Computed values

Calculations on PbZr3O4F6 (Fm-3m) with r2SCAN with independent particles and HSE06's gap yield an Abbe number of 40.9, a variation of the optical absorption onset with polarisation of 0.00 eV, a high-frequency dielectric constant ε_∞ in the independent-particle approximation of 3.84, a photovoltaic efficiency limit for an absorber thickness of 500 nm of 0.0 % and an optical absorption coefficient α at 589 nm of 0.00 per μm.
Calculations on MgSn2Bi2 (Cmc21) with DFT (r2SCAN) yield a G of 11 GPa and a modulus of elasticity in tension of 29 GPa.
With Boltzmann equation in r2SCAN, we obtain for Gd6NiTe2 (P-62m) (remark: without scattering by electrons or spins; metallic, and in good metals electrons carry most of the heat; the lattice part leaves out scattering by electrons, so may be too high) a ratio of maximum to minimum directional lattice thermal conductivity at 300 K from the Boltzmann transport equation with the r2SCAN functional of 1.42, a lowest directional κ_L at 300 K (r2SCAN, phonon BTE) of 2.02 W/m-K and a lattice thermal conductivity (κ_xx + κ_yy + κ_zz)/3 at 300 K in r2SCAN of 2.3 W/m-K.
With HSE06 with spin-orbit coupling, we obtain for MgZnS2 (P-4m2) an n-region electron density-of-states mass m_de of 0.25 m_e and a theoretical minimum direct gap minus fundamental gap of 0.00 eV.
With r2SCAN+rVV10, we obtain for In3AsSe6 (P-1) a lattice contribution to the thermal conductivity along a at 300 K (Boltzmann transport, r2SCAN functional) of 1.33 W/m-K, a κ_lat,b (300 K, BTE, r2SCAN) of 0.87 W/m-K, a r2SCAN BTE lattice thermal conductivity along c at 300 K of 0.63 W/m-K, a Λ at κ_cum/κ_L = 0.5 (r2SCAN phonon BTE, 300 K) of 11.3 nm, a direction-averaged phonon thermal conductivity of the isotopically pure crystal at 300 K from the Boltzmann transport equation with r2SCAN of 0.91 W/m-K and a proportion of heat-carrying phonon scattering due to four-phonon interactions in an r2SCAN BTE calculation at 300 K of 9.3 %.
Calculations on α-Sr2VO4 (I4/mmm) with Meep, on r2SCAN+U with the gap of HSE06 yield a 365 nm extinction ratio as a wire-grid polarizer of 0.1 dB and a WGP transmittance at 365 nm of 96 %.
With DFT (r2SCAN), we obtain for pyrochlore Y2V2O7 a G of 95 GPa and a modulus of elasticity in tension of 247 GPa.
With DFT (r2SCAN), we obtain for BaMn2As2 (P-3m1) a G of 36 GPa and a modulus of elasticity in tension of 87 GPa.
With HSE06+D3, we obtain for CdSnI4 (P2/m) a formation energy per atom of -0.59 eV/atom.
With r2SCANh, we obtain for GaAl2P3 (Cc) a theoretical electronic band gap of 2.38 eV.
With DFT (r2SCAN), we obtain for Y2Zr2N3 (R-3m) a K_0 of 144 GPa.
Calculations on In3VO6 (Ia-3) with r2SCAN+U, with PBEsol+U's ε∞ yield a static dielectric constant κ of 11.7.